Calculated properties

* ordered Sn0.5Ge0.5Se2 (No. 65): vdW-DF3-opt2 density of states within about 0.2 eV of the Fermi energy 0.499 states/eV per atom
* Pd2CuSn (No. 139), biaxially strained by -4.5% in the (010) plane, cell otherwise fixed: DFT (PBEsol) density of states within about 0.2 eV of the Fermi energy 0.356 states/eV per atom, average vF 8.250 10⁵ m/s, E_strain 81.32 meV/atom, average of the two in-plane principal stresses (tension taken as positive) -21.64 GPa
* Hf2VN3 (Immm): r2SCAN meta-GGA density of states within about 0.2 eV of the Fermi energy 0.184 states/eV per atom, spin polarisation in the vicinity of the Fermi level -19.62 %, maximum local spin moment 1.984 μ_B
* BaInAlGe2 (P3m1): DFT (PBEsol) density of states within about 0.2 eV of the Fermi energy 0.137 states/eV per atom, Hill shear modulus 25.41 GPa, E_VRH 65.36 GPa, C11 97.72 GPa, C12 31.57 GPa, C13 28.20 GPa